1. Si₂H₆* dissociation to 2 SiH₃* on Mo(110) pre-covered with 10.7 F atoms/nm², simulation cell of 1.12 nm² in the surface plane: optB88-vdW//rev-vdW-DF2 (remark: the same calculation in rev-vdW-DF2 missed its lab check on clean surfaces' barriers; the layer rearranges into a higher form than its reference, and a lower one may exist; an adsorbed state may be short-lived; it may split as it lands; the layer has a lower arrangement that the search missed; only an estimate, as no saddle converged; further bonds break past the saddle) forward barrier Ea,fwd, referenced to the adsorbed reactant 0.56 eV
2. amorphous Ga2O3, O atom (bonded to 3 Ga; 3.08 Å from the defect) (the 2nd highest in coupling of 3 such) at an O vacancy (charge 0; the missing O was bonded to 3 Ga; nearest metals Ga at 1.3 Å, Ga at 1.8 Å, Ga at 1.9 Å, Ga at 3.2 Å and Ga at 3.4 Å): r2SCAN (remark: such values missed their lab check; a learned potential made the glass; includes a lasting rearrangement of the glass) ¹⁷O QCC (C_Q) 5.89 MHz, asymmetry parameter of the nuclear quadrupole interaction 0.27
3. low quartz (SiO₂), nearest-neighbor Mg_Si–S_O pair, charge -2, atom: S with 1 Si at 2.00 Å and 1 Mg at 2.37 Å, part of the defect: r2SCAN ΔSCF (remark: such values missed their lab check, which had only other elements) S 2p core-level binding energy shift relative to substitutional S on the O site in charge state 0 -3.28 eV, initial-state S 2p binding-energy shift with respect to the S_O defect with charge 0 -3.22 eV, final-state screening term in ΔEB(S 2p) relative to S_O(q = 0) -0.06 eV
4. formation of [Cu(C₂H₂N₃)(H₂O)₅]⁺ from [Cu(H₂O)₆]²⁺ and C₂H₂N₃⁻ with release of H₂O in aqueous solution, ligand, in any protonation state: 1,2,4-triazole: ωB97M-V/SMD//B3LYP-D4 with no outer waters (remark: this method missed its lab check; the method's mean absolute error on like measurements is 8.1 log units) decadic logarithm of the complexation constant at 25 °C 12.8, standard molar Gibbs energy of reaction at 25 °C -72.9 kJ mol⁻¹
5. wurtzite AlN with 8.33% Ca on the cation sublattice and 8.33% O on the anion sublattice, unstressed, disorder represented by a single Al₄₄Ca₄N₄₄O₄ quasirandom cell: PBEsol static dielectric constant in the c-plane, strain-clamped 8.49, static dielectric tensor component ε33 at fixed strain 10.46
6. O vacancy near the amorphous Al₂O₃/amorphous InGaZn₄O₇ interface, mixed In/Zn coordination (1 In, 3 Zn), 3.7 Å inside a-InGaZn₄O₇ from interface 1: HSE06 (remark: one site in one model; this method missed its lab check) isotropic part of the 115In hyperfine tensor at the atom with the largest spin, charge state +1 5020.8 MHz
7. gas-phase reaction NH2I → NHI + H: a collision-limit estimate on ωB97M-V//PBE0-D3(BJ) (remark: not checked against measurements) log10 of an upper bound on the high-pressure rate constant in s⁻¹ at 200 °C -27.5, log10 of an upper bound on the high-pressure rate constant in s⁻¹ at 300 °C -19.8, log10 of an upper bound on the high-pressure rate constant in s⁻¹ at 400 °C -14.3
8. monoclinic ordered Hf₀.₅Zr₀.₅O₂ [Pc], nearest-neighbor La_Hf–Hᵢ pair, polar orthorhombic phase, Hf and Zr in alternate (001) planes, charge 0, C1 symmetry, local vibrational mode: the 2nd highest of 2, a bend or wag of H across its bond to O: r2SCAN change in harmonic vibrational frequency on ¹⁸O labelling of one ¹⁶O lying 0.97 Å from the H of the defect -2.1 cm-1